Simulation summary

Calculations on In substituting for Cd in Cu2CdO4 (I41/a) (1 in 4) with WC (remark: doubtful: it includes the strain energy of another functional's geometry) yield a ΔE_sub of -1.70 eV.
Calculations on a manganese-for-magnesium substitution (Mn_Mg) (13-fold site) in Mg6YAg4 (P-6m2) (1 out of 18) with r²SCAN yield a ΔE_sub of 0.65 eV.